Calculations on Sc2IO6 (P42/mnm) with r2SCAN yield a 3d-projected local density of states at the Fermi level per eV per scandium atom of 0.20, a 5p-projected local density of states at the Fermi level per eV per iodine atom of 0.017 and a 2p-projected local density of states at the Fermi level per eV per oxygen atom of 0.28.

With r2SCAN, we obtain for monoclinic CrPtGa (Cm, #8) a 3d-projected local density of states at the Fermi level per eV per chromium atom of 0.40, a 5d-projected local density of states at the Fermi level per eV per platinum atom of 0.17, a 4s-projected local density of states at the Fermi level per eV per gallium atom of 0.056 and a 4p-projected local density of states at the Fermi level per eV per gallium atom of 0.22.